DFT results

According to DFT (r2SCAN), a neutral missing vanadium atom (site 2 of 2) in tetragonal InO8V2Y [I-4, No. 82] (24-atom cell) has a M_tot per cell of 5 μB.
At the DFT-PBE level, substitutional Cd on the In site in rhombohedral indium(III) fluoride [R-3c, No. 167] (1 in 8) (remark: doubtful) shows a M_tot per cell of 1 μB and a largest atomic spin magnetic moment of 0.140 μB.
According to DFT-PBEsol, a neutral missing Ba atom in cubic BZO (40-atom cell) (remark: doubtful: the moment doesn't fit the electron count, so bands are partly filled on this k-mesh) has a M_tot per cell of 0.657 μB and a largest atomic spin magnetic moment of 0.033 μB.
According to revPBE+D3(BJ), substitutional Zn on the In site in hexagonal ordered In0.5Ga0.5Se [P-6m2, No. 187] (1 in 8) (remark: doubtful: the moment doesn't fit the electron count, so bands are partly filled on this k-mesh) has a M_tot per cell of 0.553 μB and a largest atomic spin magnetic moment of 0.049 μB.